DFT results

- In-Ga-Zn oxide (amorphous, 2:1:1 metal atomic ratio), Zn atom (bonded to 4 O; 3.74 Å from the defect) at an O vacancy holding two H (charge +2; as one H on metal and a hydroxyl; the missing O was bonded to 1 In, 1 Ga and 1 Zn; nearest metals Ga at 1.8 Å, Zn at 2.1 Å, In at 2.1 Å, Ga at 3.0 Å and Zn at 3.6 Å): DFT-r2SCAN (remark: such values missed their lab check; a learned potential made the glass; includes a lasting rearrangement of the glass) C_Q(⁶⁷Zn) 26.2 MHz, η<sub>Q</sub> 0.67
- interstitial Cl in a non-crystalline In-Ga-Zn mixed oxide (In:Ga:Zn = 4:1:1 by moles of metal), site that at charge -1 holds Cl as chloride bridging three In cations at 2.59, 2.72 and 2.72 Å, Fermi energy at the conduction band bottom, half of one Cl<sub>2</sub> molecule as reference: DFT-HSE06 (remark: a learned potential made the glass; not checked against measurements; one site in one model) ΔE<sub>f</sub> (charge -1) -0.45 eV
- clean (110) surface of InP, reaction H2S(g) → SH* + H* (dissociative adsorption; SH goes to the In atom and H to the P atom) at two top atoms that surface each other across a trough (bare In and bare P), slab area 1.47 nm² per cell: r2SCAN+rVV10 saddle-point distance R(S···In) of the bond formed in the reaction 2.61 angstrom, saddle-point distance R(H···P) of the bond formed in the reaction 1.70 angstrom, saddle-point distance R(S···H) of the bond broken in the reaction 1.72 angstrom, lower bound on the magnitude of the unstable-mode frequency at the transition state 570 cm^-1
- dmbd adsorbed on Ru/Si-terminated CsCl-type RuSi(110), dmbd: 2,3-dimethylbutadiene: rev-vdW-DF2 (remark: this method missed its lab check on binding energies) Gibbs adsorption energy within the harmonic approximation at 200 °C and 10 Pa -0.06 eV, Gibbs adsorption energy within the harmonic approximation at 300 °C and 10 Pa 0.24 eV, Gibbs adsorption energy within the harmonic approximation at 400 °C and 10 Pa 0.54 eV
- gas-phase dissociative ionization e⁻ + SbH2(NHMe) → SbH(NHMe)⁺ + H + 2 e⁻: PBE0-D3(BJ)//ωB97X-D3(BJ) (remark: not checked against measurements) thermochemical threshold at 0 K 9.57 eV
- an O vacancy in amorphous In-Ga-Zn oxide (In:Ga:Zn = 3:1:1), 168-atom sample no. 7: r2SCAN + transition-state theory (remark: a learned potential made the glass; not checked against measurements; corrected for the glass's own relaxation) log D (base 10, D in cm²/s) at 300 °C with E<sub>F</sub> pinned at the CBM and trapping in the 0 charge state -8.9
- gaseous ReO3Cl⁻, doublet, anion of: chlorotrioxorhenium: ωB97X-D3(BJ) highest O Hirshfeld spin population 0.33, spin population (Hirshfeld) of the chlorine atom 0.07
- aqueous-phase reaction between H<sub>2</sub>O and SiH(OH)(GeH<sub>3</sub>)<sub>2</sub> forming SiH(OH)<sub>2</sub>(GeH<sub>3</sub>) and GeH<sub>4</sub>, in pure water, 1 M undissociated molecules, continuum solvation only: PBE0-D3(BJ)/SMD//B3LYP-D4 (remark: checked against only a few measurements) reaction free energy at 25 °C -78.6 kJ/mol
- Mo(110) (clean surface), MoO2Cl2 adsorbed on a full inhibitor layer of HCOOH (bound by HCOOH → CHO2* + ½ H2; 7.2 per nm²), lateral cell area 1.54 nm², under 10 Pa of gas: transition-state theory on rev-vdW-DF2//r2SCAN+rVV10 (remark: not checked against measurements; the adsorbed precursor is ionized, so this holds only at about one per cell; with estimated vibrations) log10 θ<sub>eq</sub> of the intact molecule at 400 °C, neglecting reactions -8.6
- wurtzite GaN in P6<sub>3</sub>mc, Sn-vacancy pair (SnGa–VGa), charge -1, spin 1/2, about C1 symmetry, nucleus: Ga with 4 N at 1.92 to 1.96 Å, 1.92 Å from the atom with the most spin, the higher in isotropic coupling's size of 2 such: DD-PBE0 on HSE06 geometries ⁶⁹Ga quadrupole coupling constant 12.2 MHz, net spin within the atom's Voronoi cell -0.004 electrons
- aqueous [Fe(C7H6N2)(OH)(H2O)4]²⁺, octahedral, sextet, ligand bound by 1 ring N, protonated at ring N; ligand, in any protonation state: benzimidazole: ωB97M-V/SMD//B3LYP-D4 with no outer waters Fe–N(ring) Wiberg bond index 0.30, Wiberg index W_Fe–OH 0.70, Fe–O<sub>w</sub> Wiberg bond index (min) 0.17, WBI_max(Fe–OH₂) 0.21
- In-Ga-O in the amorphous phase (In:Ga at. ratio 1:1), Ga atom (bonded to 4 O; 3.54 Å from the defect) at interstitial H (charge -1; as H on metal; nearest metals In at 1.9 Å, In at 2.0 Å, Ga at 2.6 Å, In at 2.9 Å and Ga at 3.4 Å): HSE06 on r2SCAN geometries (remark: such values missed their lab check; a learned potential made the glass; usually not the lowest form at this charge; includes a lasting rearrangement of the glass) ⁷¹Ga quadrupolar coupling constant C_Q 27.5 MHz
- hexagonal CdSe, Na interstitial (Na<sub>i</sub>), each chemical potential set to the energy per atom of the pure element: DFT-HSE06 (remark: a lower state may be missing; not checked against measurements) energy of defect formation with the Fermi level at the gap centre -1.28 eV, q minimizing the formation energy E<sub>f</sub>(q) at E<sub>F</sub> = E<sub>g</sub>/2 above the VBM 1 e, E<sub>form</sub> at the VBM (q = +1) -2.08 eV
- free-standing HfO<sub>2</sub> slab (parent phase: monoclinic P21/c, orientation: (010), cation layers: 12), clean surface: one-shot HSE06 on r2SCAN+rVV10 orbitals and geometries (remark: this method missed its lab check; the k-mesh can miss a band edge) ionization energy from the bulk VBM averaged over both surfaces 8.98 eV
- V_O defect in the interface region of a-HfO<sub>2</sub> on a-In<sub>3</sub>GaZn<sub>2</sub>O<sub>8</sub>, 6.4 Å into the amorphous In3GaZn2O8 from interface 1, total charge +1, reaction: H in the O vacancy → the vacancy + H on a nearby anion: r2SCAN + harmonic transition-state theory (remark: one path at one site in one model; only H's modes are counted; no tunnelling; not checked against measurements) KIE (k<sub>H</sub>/k<sub>D</sub>) of the forward reaction at 125 °C 1.9, KIE (k<sub>H</sub>/k<sub>D</sub>) of the forward reaction at 400 °C 1.6, H/D KIE for the reverse step at 125 °C 4.3, H/D KIE for the reverse step at 400 °C 2.5
- antipolar orthorhombic Hf<sub>0.5</sub>Zr<sub>0.5</sub>O<sub>2</sub> (Pbca) with 6.25% of the cations replaced by Nb and 3.12% of the anions by N, σ = 0, single SQS configuration, Hf<sub>15</sub>Zr<sub>15</sub>Nb<sub>2</sub>O<sub>62</sub>N<sub>2</sub>: DFT-PBEsol (remark: not checked against measurements) pseudocubic lattice parameter, shortest axis 4.999 angstrom, pseudocubic lattice parameter b<sub>pc</sub>, with a<sub>pc</sub> ≤ b<sub>pc</sub> ≤ c<sub>pc</sub> 5.055 angstrom, length of the longest pseudocubic cell edge 5.226 angstrom